Task: estimate the r²SCAN+rVV10 result for Sb4As3 (R-3m).
Answer: formation energy 0.01 eV per atom

Q: What does DFT-r2SCAN give for Zr2Zn2In (P4/mbm)?
A: The formation energy is -0.37 eV per atom.

Q: What does r²SCAN+rVV10 give for Fe2Co13 (P-1)?
A: The formation energy is -0.01 eV per atom.

Q: What does DFT-r2SCAN give for La5Au3 (P6_3/mcm)?
A: The formation energy is -0.66 eV per atom.